When tetragonal InMn2AlGe2 (space group P4mm, no. 99) is calculated with PET-OMat-S (machine-learned potential), the bulk modulus B0 is 88 GPa. We ran HSE06@PBE on Si2N2O (space group Cmc21) and found that its calculated largest eigenvalue gap in the neighborhood of the Fermi level is 6.503 eV and its calculated energy separation between the highest filled and lowest empty states is 6.503 eV. When a C_Ge center (site 4 of 6) in triclinic Ge6STe5 (space group P1, no. 1) (1 in 12) is calculated with PET-OMat-S (machine-learned potential), the substitution energy E_sub is 4.05 eV. We ran DFT-PBE on the (11-20) surface plane of trigonal ScGaAlN3 (space group P3m1, no. 156) (4.8 Å film) and found that its ionisation energy is 4.45 eV. Experimentally, ZnGeN2 (Pna21) has a band gap of 3.3 eV (approximate value). We ran PBE0 on rhombohedral ZnGeN2 (zinc germanium nitride) (space group R3m, no. 160) and found that its calculated largest eigenvalue gap in the neighborhood of the Fermi level is 1.002 eV and its calculated energy separation between the highest filled and lowest empty states is 1.002 eV. We ran MACE-MPA-0+D3(BJ) (machine-learned potential) on monoclinic Al5InAs6 (space group Cm, no. 8) and found that its enthalpy of formation is -0.38 eV/atom. When olivine LiFeAsO4 (space group Pnma) is calculated with CHGNet 0.3.0 (machine-learned potential) (remark: not the ground state), the shear modulus (VRH average) is 20.69 GPa, the Hill-averaged Young's modulus is 55.54 GPa, the ω_max(Γ) of the simulation cell is 779.2 cm^-1, the νH is 0.342, the speed of sound (longitudinal, polycrystalline) is 4.590 km/s and the speed of sound (shear waves, polycrystal) is 2.248 km/s. We ran DFT-HSE06 on Zn4Sn2SiGeN8 (space group P1) and found that its calculated VBM–CBM gap is 2.56 eV. When monoclinic NaLiCO3 (lithium sodium carbonate) (space group C2/m, no. 12) is calculated with DFT-PBEsol, the ω_max(Γ) of the simulation cell is 1452 cm^-1. We ran vdW-DF2 on the (010) surface plane of monoclinic NaLiY2Se4 (space group C2/m, no. 12) (10.1 Å film) and found that its electron affinity (EA) is 3.22 eV. We ran DFT-PBEsol on the (010) surface plane of orthorhombic GaAlSb2 (space group Pmc21, no. 26) (22.5 Å film) and found that its surface formation energy is 0.54 J/m². We ran DFT-PBEsol on Sn substituting for Ti in VTiCN (space group R3m) (14.3% Sn) and found that its mean density of states in a window of roughly ±0.4 eV centred on EF is 0.432 states/eV per atom. Experiment gives bulk Ga2O3 (β, monoclinic, C2/m) a smallest direct gap of 4.76 eV. When the (100) surface plane of β-gallium(III) oxide (space group C2/m, no. 12) (11.9 Å film) is calculated with HSE06@PBE, the calculated Eg (direct) is 3.943 eV. We ran WC on diamond cubic Si (space group Fd-3m) and found that its ω_max(Γ) of the simulation cell is 516.4 cm^-1. We ran PET-OMat-S (machine-learned potential) on a Ti_Ta center in tetragonal TaWMo (space group I4mm, no. 107) (1 in 9) and found that its substitution energy E_sub is 0.04 eV. We ran SevenNet-0 (machine-learned potential) on the (10-10) surface plane of trigonal ScInGa2O6 (space group P-3m1, no. 164) (11.5 Å film) and found that its surface formation energy is 0.88 J/m². When the (100) surface of tetragonal YOF (space group P4/nmm) (9.5 Å film) is calculated with DFT-PBEsol, the electron affinity (EA) is 1.22 eV. When cubic Ag3Pt (space group Pm-3m, no. 221) is calculated with DFT-PBEsol, the average Fermi velocity is 8.203 10⁵ m/s. We ran PET-MAD-S 1.6 (machine-learned potential) on D03 Ta3W (space group Fm-3m) and found that its bulk modulus B0 is 162 GPa. When trigonal CdAl2HfO6 (space group P-3m1, no. 164) is calculated with MACE-MPA-0 (machine-learned potential), the enthalpy of formation is -2.76 eV/atom. When a V_Sb^0 center (next to 1 Al and 3 In) in trigonal InAlSb2 (space group P3m1, no. 156) (36-atom cell) is calculated with DFT-PBEsol (remark: doubtful), the net μ_spin per cell is 0.125 μ_B and the highest spin moment of any atom is 0.007 μ_B. We ran DFT-r2SCAN on the (100) surface of Ni2B (space group I4/mcm) (7.5 Å film) and found that its E_vac − EF is 4.38 eV. When a sheet of BN (space group P-6m2) (2 layers) is calculated with DFT (LDA), the cleavage energy Ecl is 0.16 J/m². We ran DFT-PBEsol on a thin film exposing the (110) face of Ni (nickel) (about 7 Å thick, with Pt for the outermost Ni) and found that its mean density of states in a window of roughly ±0.2 eV centred on EF is 1.708 states/eV per atom, its spin polarization around the Fermi energy is -56.79 % and its highest spin moment of any atom is 0.769 μ_B.